Computed values

crystal; case; functional; remark; charge transition level above the a-HfO2 VBM for +2 → +1, at the fixed geometry of the initial charge state [eV]; reorganization energy in the final charge state, q = +2 → +1 [eV]; charge transition level above the a-HfO2 VBM for +1 → +2, at the fixed geometry of the initial charge state [eV]; reorganization energy in the final charge state, q = +1 → +2 [eV]; ΔQ = (Σ mi ΔR_i²)^½ between charge states +2 and +1 [amu^½ Å]
a-HfO2/a-Al2O3 interface with a nearby oxygen vacancy; distance to interface 2 = 0.5 Å, in a-Al2O3, nearest neighbors 2 × Al, 1 × Hf; HSE06 hybrid DFT; "one site in one model; a metastable level; a nearby site is lower; a lower state of another sort isn't counted; not converged with the cell's size; a lower structure may be missing; this method missed its lab check; includes rebonding"; 5.18; 2.14; 0.50; 2.53; 9.2